Computed values

Calculations on an O dangling bond (backed by one Hf) near the interface of amorphous HfO2 on monolayer MoS2 (2.0 Å into the amorphous HfO2 from interface 1) with HSE06+D3(BJ) (remark: one site in one model; this method missed its lab check) yield a transition level above valence band of monolayer MoS2 (+1/-1) of 0.89 eV, a transition level below conduction band of monolayer MoS2 (+1/-1) of 1.23 eV, a transition level above valence band of amorphous HfO2 (+1/-1) of 1.72 eV and a transition level below conduction band of amorphous HfO2 (+1/-1) of 3.83 eV.

With TASK, we obtain for a dangling O bond (O bonded to only one Al) near the amorphous Al₂O₃/single-layer MoS₂ interface (0.3 Å into the amorphous Al2O3 from interface 2) (remark: one site in one model; a metastable level in HSE06; a nearby site is lower; a lower state of another sort isn't counted; includes a wider rearrangement of the stack; the carrier is trapped on other atoms nearby; not converged with the cell's size; the same calculation in HSE06 missed its lab check) a transition level above valence band of monolayer MoS2 (0/-1) of 1.15 eV.